Calculated properties

SOGGA predicts that Co2NbV (No. 123) has an electronic DOS in a window of about ±0.4 eV centered on the Fermi energy of 1.159 states/eV per atom and an enthalpy of mixing ΔH_mix from the P4/mmm end members CoV and CoNb of 20.63 meV per atom.

DFT (PBEsol) gives CuIr2Mg8Mn (No. 89) (remark: not the ground state) an electronic DOS in a window of about ±0.4 eV centered on the Fermi energy of 0.525 states/eV per atom, a spin polarisation near the Fermi level of -35.45 %, a Voigt–Reuss–Hill shear modulus of 28.29 GPa, a Hill Young's modulus E_H of 74.78 GPa, a highest zone-center phonon frequency of the computed cell of 303.6 1/cm and a max. atomic spin moment m_s of 3.603 μ_B.

HISS gives Ga3IrLa (No. 42) an electronic DOS in a window of about ±0.4 eV centered on the Fermi energy of 0.443 states/eV per atom.

HISS predicts that AsIn6P2Sb3 (No. 12) has an electronic DOS in a window of about ±0.4 eV centered on the Fermi energy of 0.361 states/eV per atom and an enthalpy of mixing ΔH_mix from the R-3m end members In2AsSb and In2PSb of 0.826 meV per atom.

r2SCAN meta-GGA gives Ag3Cu2 (No. 69) an electronic DOS in a window of about ±0.4 eV centered on the Fermi energy of 0.262 states/eV per atom.

DFT-LDA gives Ge2SiTi3W3 (No. 189) an electronic DOS in a window of about ±0.4 eV centered on the Fermi energy of 0.740 states/eV per atom.

r2SCAN meta-GGA gives Mo2WAl9 (Fmmm) an electronic DOS in a window of about ±0.4 eV centered on the Fermi energy of 0.389 states/eV per atom.

HSE12s+SOC gives La4O4Pb3Sn (No. 107) (remark: doubtful) an electronic DOS in a window of about ±0.4 eV centered on the Fermi energy of 0.218 states/eV per atom.

DFT (PBEsol) gives CoFeGa2Mn8 (No. 2) (remark: doubtful) an electronic DOS in a window of about ±0.4 eV centered on the Fermi energy of 1.014 states/eV per atom, a spin polarisation near the Fermi level of -5.58 %, a Voigt–Reuss–Hill shear modulus of 85.15 GPa, a Hill Young's modulus E_H of 222.3 GPa, a highest zone-center phonon frequency of the computed cell of 299.7 1/cm and a max. atomic spin moment m_s of 1.968 μ_B.

DFT (PBEsol) predicts that N6Nb2TiZr3 (No. 12) has an electronic DOS in a window of about ±0.4 eV centered on the Fermi energy of 0.409 states/eV per atom, a Voigt–Reuss–Hill shear modulus of 162.6 GPa, a Hill Young's modulus E_H of 411.1 GPa, a highest zone-center phonon frequency of the computed cell of 591.7 1/cm, an enthalpy of mixing ΔH_mix from the P4/mmm end members ZrNbN2 and ZrTiN2 of -7.987 meV per atom and a Poisson's ratio (Hill) of 0.264.

DFT-LDA predicts that CHfN2Ti6Zr2 (No. 8) has an electronic DOS in a window of about ±0.4 eV centered on the Fermi energy of 0.692 states/eV per atom.

HSE06 hybrid DFT gives AlInSc2 (No. 123) an electronic DOS in a window of about ±0.4 eV centered on the Fermi energy of 0.599 states/eV per atom and a highest zone-center phonon frequency of the computed cell of 293.3 1/cm.